Simulation summary

We ran LAK on r²SCAN geometries on a Zn atom (bonded to 4 O; 3.63 Å from the defect) at an O vacancy holding one H (charge -1; as H on metal; the missing O was bonded to 4 Zn; nearest metals Zn at 1.6 Å, Zn at 1.7 Å, Zn at 1.7 Å, Zn at 2.2 Å and Zn at 3.5 Å) in amorphous Ga-Zn-O with Ga:Zn = 1:5 (remark: such values missed their lab check; a learned potential made the glass; metals trap two of the electrons, and in HSE06 such forms are almost never as stable as charge +1) and found that its C_Q(⁶⁷Zn) is 27.0 MHz.
We ran LAK on r²SCAN geometries on a Zn atom (bonded to 4 O; 1.91 Å from the defect) at an O vacancy (charge 0; the missing O was bonded to 4 Zn; nearest metals Zn at 1.5 Å, Zn at 1.6 Å, Zn at 1.9 Å, Zn at 2.2 Å and Zn at 3.1 Å) in amorphous Ga-Zn oxide (Ga:Zn = 1:2) (remark: such values missed their lab check; a learned potential made the glass) and found that its C_Q(⁶⁷Zn) is 14.8 MHz.